First-principles data

At the PBEsol level, a phosphorus substitutional on nitrogen in tetragonal SrIrBN in P4/nmm (substituted fraction x = 1/8) shows a substitutional energy of 1.9 eV.